First-principles data

SiHCl2 adsorbed on Si-terminated tetragonal MoSi2(112) precovered with 4.0 N(CH3)2 per nm², supercell area of 1.24 nm²
functional: rev-vdW-DF2
shortest bond from adsorbate Si to surface Si: 2.36 Å
longest Cl-Si bond length within the adsorbate: 2.10 Å
Si-H bond length within the adsorbate: 1.48 Å

SiHF adsorbed on the (010) surface of NiSi with mixed Ni/Si termination (lattice parameters b < a < c)
functional: rev-vdW-DF2
shortest bond from adsorbate Si to surface Si: 2.29 Å
shortest bond from adsorbate Si to surface Ni: 2.52 Å
shortest bond from adsorbate H to surface Ni: 1.69 Å
F-Si bond length within the adsorbate: 1.61 Å
Si-H bond length within the adsorbate: 1.60 Å

SiI2 adsorbed on Si-terminated tetragonal WSi2(112)
functional: rev-vdW-DF2
remark: a pose with a barely broken bond is lower; some starts fell apart, so it may be short-lived
shortest bond from adsorbate Si to surface Si: 2.27 Å
shortest bond from adsorbate Si to surface W: 2.56 Å
longest I-Si bond length within the adsorbate: 2.52 Å

Si-terminated C49-TiSi2(021) slab (cell edges a < c < b) with adsorbed SiN(CH3)2
functional: rev-vdW-DF2
shortest bond from adsorbate Si to surface Si: 2.54 Å
shortest bond from adsorbate Si to surface Ti: 2.67 Å
C-N bond length within the adsorbate: 1.45 Å
N-Si bond length within the adsorbate: 1.72 Å